Sr3AgHBrF3 (Imm2), (107) surface by r²SCAN (remark: may be polar) -> surface energy 0.4 J m-2
AgBe2BTe4 (I-42m) by r²SCAN -> ΔEf -0.1 eV/atom
Al2ZnNi4Ge (I4/mmm) by r²SCAN -> theoretical density 7.53 g/cc, decomposition energy ΔEd (compound minus competing phases) 38 meV/atom, atomization energy per atom 4.32 eV/atom, electronic density of states at the Fermi level N(EF) 0.42 per eV per atom
Mn3GaO6 (Ia-3) by HSE06 -> computed minimum vertical gap between the valence and conduction bands 2.93 eV
BaLaTi2O5N (Pmc21) by r²SCAN -> theoretical density 6.17 g/cc, decomposition energy ΔEd (compound minus competing phases) 18 meV/atom, atomization energy per atom 6.61 eV/atom
Al5ZnTa2 (P4/mmm), spin-orbit: if heavy by the Boltzmann equation for a metal (on r2SCAN's electron-phonon coupling, with PBEsol's spin-orbit correction) -> intrinsic (phonon-limited) resistivity ρ at 300 K 26.97 μΩ-cm, lowest principal value of ρe-ph at 300 K from r2SCAN with any correction for spin-orbit interaction 22.46 μΩ-cm, resistivity along the most resistive direction divided by that along the least resistive (r²SCAN, any spin-orbit correction included) 2.01, r2SCAN electron mean free path at 300 K, including any spin-orbit correction 11.2 nm, electron Drude lifetime τD at T = 300 K from r2SCAN, with spin–orbit correction if any 25.3 fs, ρ(300 K) for 8 nm × 8 nm wire (r2SCAN, SOC-corrected where applicable) 54.6 μΩ-cm
Ta3MgN4 (P6_3/mmc) by r²SCAN -> root mean square Fermi velocity 3.20 10⁵ m/s, ωp,a 3.56 eV, plasma frequency along the b axis 3.56 eV, ωp,c 2.13 eV
GaHfRu2(331) surface (Fm-3m) by r²SCAN -> workfunction 4.3 eV
CaYAlSi2 (Pnma) by r²SCAN -> computed energy band gap 0.0 eV
Cd4Sb3As (P2_1), temperature: 600, bands: hse06, carriers: holes, doping: 19 by strained cells' levels (r2SCAN, without spin-orbit coupling) -> deformation potential constant for holes 1.8 eV
RaAg2GeO4 (I222) by r²SCAN -> average volume per atom 16 Å^3/atom
Ga2Te5 (Pnnm) by r2SCAN+rVV10 -> r2SCAN-BTE phonon thermal conductivity at 300 K, maximised over all directions 4.91 W/m·K
AuRbGe2Cl6 (Pa-3) by r²SCAN -> computed energy band gap 3.5 eV
CdLiBS3(010) surface (Cc) by r2SCAN+rVV10 -> surface energy 0.6 J m-2
TiMgAs2O6 (P3m1) by r2SCAN, for one domain at 0 K -> unsigned longitudinal piezoelectric modulus d in the c direction 4.0 pC/N
Rb6ZnTl6Ge6 (R-3), (11-20) surface by PBEsol -> surface energy 0.2 J m-2